Simulation summary

elemental silicon, boron–vacancy pair (BSi–VSi), charge 0, spin 1/2, about Cs symmetry, nucleus: Si with 3 Si at 2.34 Å, with the most spin; DD-PBE0 on HSE06 geometries; spin density integrated over the atom's Voronoi cell: 0.482 electrons